Formula, Symmetry, Theory, Result
weberite-type Pr3NbO7, -, r²SCAN, electron DOS effective mass 7.6 m₀; effective conduction band density of states (300 K) 5.2e+20 cm^-3; gap to the next-higher conduction band 0.16 eV; mh* 1.9 m₀; hole DOS mass mdh 2.5 m₀; NV (300 K) 9.7e+19 cm^-3
Ba3In2NpO9, "P-3m1, No. 164", r²SCAN, electron DOS effective mass 17 m₀; effective conduction band density of states (300 K) 1.8e+21 cm^-3; energy separation to the next conduction band of the same spin 0.00 eV; mh* 6.3 m₀; hole DOS mass mdh 7.5 m₀; NV (300 K) 5.1e+20 cm^-3
Cs2PdH4F10, "P21/c, No. 14", r²SCAN, electron DOS effective mass 7.1 m₀; effective conduction band density of states (300 K) 4.8e+20 cm^-3; gap to the next-higher conduction band 0.03 eV; hole DOS mass mdh 27 m₀; NV (300 K) 3.4e+21 cm^-3; energy separation between the two highest valence bands 0.00 eV
ZnAlPSe, "R3m, No. 160", r²SCAN, electron DOS effective mass 0.85 m₀; effective conduction band density of states (300 K) 2e+19 cm^-3; gap to the next-higher conduction band 0.47 eV; mh* 0.62 m₀; hole DOS mass mdh 1.7 m₀; NV (300 K) 5.4e+19 cm^-3